Simulation summary

WSc2O5 in Pnnm by r2SCAN meta-GGA => formation energy -3.12 eV atom⁻¹